DFT results

[r2SCAN] Bi3Mg2NbPt3 (space group Cc): computed E_g = 0.00 eV
[r2SCAN] MgRhSb (space group Pnma): worst-axis ρ_0λ = 31.7 ×10⁻¹⁶ Ω m²
[r2SCAN] F5FrTl4 (space group C2/m): hole mass along the b-axis = 0.93 m_0, hole effective mass m_h* at 2° from the (100) normal = 1.6 m_0, hole effective mass at 2 degrees from the crystallographic c direction = 2.5 m_0
[r2SCAN+rVV10] K3PmY2S6 (space group C2/m): electron DOS effective mass = 1.4 m_0, effective density of states for electrons at T = 300 K = 4.2e+19 cm^-3, CB1–CB2 separation = 0.45 eV, effective mass (holes) = 0.93 m_0, hole DOS mass m_dh = 1.7 m_0, N_V (300 K) = 5.5e+19 cm^-3
[r2SCAN+rVV10 shifted to the HSE06 gap] Th(SO4)2·9H2O (space group P21/m): absorption threshold for vertical transitions at α = 1 μm⁻¹ = 7.50 eV, computed absorption onset energy minus bandgap = 0.05 eV, absorption threshold for vertical transitions at α = 10 μm⁻¹ = 7.64 eV, direct contribution to the absorption coefficient at 589 nm = 0.00 per μm, ideal PCE at 0.5 μm absorber thickness (direct transitions only) = 0.0 %
[r2SCAN+rVV10] AcBa5S6 (space group C2/m): hyperbolic bandwidth = 0.00 eV, mean imaginary part of the interband dielectric function from 800 to 2500 nm = 0.13
[r2SCAN] Au4MgSn3Sr2 (space group P-4m2): nearest-neighbour bond length d(Au–Sn) = 2.69 Å, nearest-neighbour bond length d(Mg–Au) = 2.76 Å, nearest-neighbour bond length d(Sr–Sn) = 3.52 Å
[r2SCAN] F7IrRb3 (space group Cm): 4p-projected electron count per Rb site in the occupied bands = 6.0, Rb 4p-band center vs. VBM (occupied states) = -9.40 eV, 5d-projected electron count per Ir site in the occupied bands = 6.4, Ir 5d-band center vs. VBM (occupied states) = -3.23 eV, 2p-projected electron count per F site in the occupied bands = 5.6, F 2p-band center vs. VBM (occupied states) = -4.03 eV